Calculated properties

We ran r2SCAN on an O atom (bonded to 1 In, 1 Ga and 2 Zn; 3.47 Å from the defect) at interstitial H (charge +1; as a hydroxyl; nearest metals Zn at 2.4 Å, Ga at 2.5 Å, Ga at 2.6 Å, In at 2.8 Å and In at 3.0 Å) in low-density amorphous structure of InGaZnO4 at 4.75 grams per cubic centimetre (remark: such values missed their lab check; a learned potential made the glass; includes a lasting rearrangement of the glass) and found that its quadrupole coupling C_Q of ¹⁷O is -2.39 MHz and its field-gradient asymmetry η is 0.18.
We ran ωB97M-V//r2SCAN+rVV10 on RuO4 adsorbed on α-cristobalite SiO2(101) with 4.9 NH2 per nm² (1.63 nm² cell) (remark: not checked against measurements; the slab has a lower form; the surface is metastable, as it has a lower form) and found that its molecular adsorption energy (negative if bound) is -0.39 eV.